With r2SCAN, we obtain for an O atom (bonded to 2 In and 2 Zn; 3.19 Å from the defect) at an O vacancy (charge +2; the missing O was bonded to 2 Ga and 1 Zn; nearest metals Ga at 2.3 Å, Zn at 2.6 Å, Ga at 3.0 Å, Ga at 3.4 Å and Zn at 3.4 Å) in amorphous InGaZnO4 (remark: not checked against measurements; a learned potential made the glass; without the cell's charged background, about 0.2 eV higher per unit of positive charge; with the core hole its sign may differ) an initial-state ΔBE(O 1s) vs. the O mean in the defect-free film of -0.51 eV and an initial-state chemical shift of the O 1s XPS binding energy from the same atom's defect-free value of 0.00 eV.